DFT results

1. Ba5Ca (Amm2, orthorhombic), neutral point defect Ca_Ba (site 1 of 5), 36-atom cell: optB88-vdW density of states within about 0.4 eV of the Fermi level 1.550 states/eV per atom
2. In3BiTe4 (I4/mmm, tetragonal): DFT-PBEsol density of states within about 0.4 eV of the Fermi level 0.472 states/eV per atom
3. MgAg2AsS4 (I-4, tetragonal), point defect Cd_Ag (site 2 of 2), 1 in 8: DFT-r2SCAN density of states within about 0.4 eV of the Fermi level 0.218 states/eV per atom
4. La10Sn3Sb3 (P-62m, hexagonal), neutral point defect Va_Sn, 32-atom cell: r2SCAN-L density of states within about 0.4 eV of the Fermi level 1.117 states/eV per atom
5. Y3Pt2Ni (P21/m), neutral Y vacancy (next to 2 Ni and 5 Pt), 24-atom cell: DFT-r2SCAN density of states within about 0.4 eV of the Fermi level 0.595 states/eV per atom
6. Sc4Ge2O (I4/mmm, tetragonal), point defect Si_Ge, 1 in 10: DFT-r2SCAN density of states within about 0.4 eV of the Fermi level 0.751 states/eV per atom
7. LaPtCu4 (F-43m, cubic), neutral point defect Va_Cu, 24-atom cell: OFR2 density of states within about 0.4 eV of the Fermi level 0.455 states/eV per atom
8. Ca2VIr3 (P6_3/mmc, hexagonal): HISS density of states within about 0.4 eV of the Fermi level 0.472 states/eV per atom
9. Sc2NiIn8 (P4/mmm, tetragonal): DFT-r2SCAN density of states within about 0.4 eV of the Fermi level 0.377 states/eV per atom
10. Sr2CaAl7 (P-4m2, tetragonal): vdW-DF density of states within about 0.4 eV of the Fermi level 0.420 states/eV per atom
11. TaMoS3Te (P2/m, monoclinic), point defect Sb_Mo, 1 in 4: r2SCAN+rVV10 density of states within about 0.4 eV of the Fermi level 0.420 states/eV per atom
12. BaSi2 (P6/mmm, hexagonal), point defect Fe_Si, 1 in 24: DFT-r2SCAN density of states within about 0.4 eV of the Fermi level 0.451 states/eV per atom, spin polarisation near the Fermi level -3.37 %, net spin moment of the cell 2.033 μB, largest spin moment on one atom 2.452 μB
13. Sc6PAs5 (C2/m, monoclinic), point defect Ge_As (site 3 of 3), 1 in 20: DFT-PBEsol density of states within about 0.4 eV of the Fermi level 0.186 states/eV per atom
14. SrTiVO5 (C2/c, monoclinic), point defect La_Sr, 1 in 4: DFT-PBEsol density of states within about 0.4 eV of the Fermi level 0.405 states/eV per atom, spin polarisation near the Fermi level 64.59 %, net spin moment of the cell 4.98 μB, largest spin moment on one atom 0.734 μB
15. Y8SiBi3Te4 (R-3m, rhombohedral): MS1 density of states within about 0.4 eV of the Fermi level 0.345 states/eV per atom
16. Ti3Mo3Ru7 (R3m, rhombohedral), point defect Hf_Mo (next to 4 Mo and 12 Ru), 1 in 12: r2SCAN+SOC density of states within about 0.4 eV of the Fermi level 1.112 states/eV per atom
17. PdAuAgIn (I-4m2, tetragonal): DFT-HSE06 density of states within about 0.4 eV of the Fermi level 0.294 states/eV per atom
18. C14 MgIr2: HISS density of states within about 0.4 eV of the Fermi level 0.516 states/eV per atom
19. Ir5Al (Cmmm, orthorhombic): optB88-vdW density of states within about 0.4 eV of the Fermi level 0.868 states/eV per atom
20. Ta2W2S3Se5 (Pm), neutral Se interstitial, 24-atom cell: r2SCAN+SOC (remark: doubtful: the cells may differ in a second way, such as a distortion that only some of them made, so their differences needn't come from the stated change) density of states within about 0.4 eV of the Fermi level 0.293 states/eV per atom
21. Mn3SnGe2 (P6/mmm, hexagonal): AM05 density of states within about 0.4 eV of the Fermi level 0.610 states/eV per atom, spin polarisation near the Fermi level -13.39 %, largest spin moment on one atom 2.099 μB
22. Pt4SSe7 (P3m1): vdW-DF-C09 density of states within about 0.4 eV of the Fermi level 0.214 states/eV per atom
23. Sr2MnCu3Ge4 (C222), Ba substituting for Sr, 1 in 6: DFT-r2SCAN density of states within about 0.4 eV of the Fermi level 0.396 states/eV per atom, spin polarisation near the Fermi level 13.39 %, net spin moment of the cell 9.911 μB, largest spin moment on one atom 3.824 μB
24. Mg4Co (I4/m, tetragonal): BEEF-vdW density of states within about 0.4 eV of the Fermi level 0.517 states/eV per atom
25. ordered W2.5Mo0.5Al (P-4m2, tetragonal): DFT-HSE06 density of states within about 0.4 eV of the Fermi level 0.327 states/eV per atom
26. YRh4Si2 (P4_2/mnm, tetragonal), point defect Al_Si, 1 in 8: optPBE-vdW density of states within about 0.4 eV of the Fermi level 0.676 states/eV per atom
27. ScTiAl6 (P4/mmm, tetragonal), point defect Cd_Al (next to 8 Al, 2 Sc and 2 Ti), 1 in 24: DFT (LDA) density of states within about 0.4 eV of the Fermi level 0.409 states/eV per atom
28. Ca2ZrPd9 (P4/mmm), neutral Zr interstitial, 24-atom cell: DFT (LDA) (remark: doubtful: the cell, or its vacuum, may be too small for this result) density of states within about 0.4 eV of the Fermi level 0.450 states/eV per atom
29. ordered Sn0.2Ge0.4Si0.4 (Imm2, orthorhombic), neutral point defect Va_Sn (site 2 of 2), 30-atom cell: DFT-PBEsol density of states within about 0.4 eV of the Fermi level 0.211 states/eV per atom
30. Hf3Ni7 (P-1, triclinic): DFT-r2SCAN density of states within about 0.4 eV of the Fermi level 0.640 states/eV per atom
31. Pd5SnGe (P4/mmm, tetragonal), point defect Cd_Sn, 1 in 4: DFT-HSE06 density of states within about 0.4 eV of the Fermi level 0.176 states/eV per atom
32. Pd6AuSb2 (C2/m, monoclinic): DFT-r2SCAN density of states within about 0.4 eV of the Fermi level 0.426 states/eV per atom